Computed values

B-for-Si substitution in the near-interface region of SiO2 on polar-oriented 4H-SiC, 1.5 Å into the amorphous SiO2 from interface 2, the C face, (000-1), of 4H-SiC against SiO2, at a site bonded to 1 C + 3 O
functional: HSE06
remark: one site in one model; this method missed its lab check
transition level above valence band of 4H-SiC (+1/0): 0.27 eV
transition level below conduction band of 4H-SiC (+1/0): 2.87 eV
transition level above valence band of amorphous SiO2 (+1/0): 2.55 eV
transition level below conduction band of amorphous SiO2 (+1/0): 4.92 eV
transition level above valence band of 4H-SiC (0/-1): 1.12 eV
transition level below conduction band of 4H-SiC (0/-1): 2.01 eV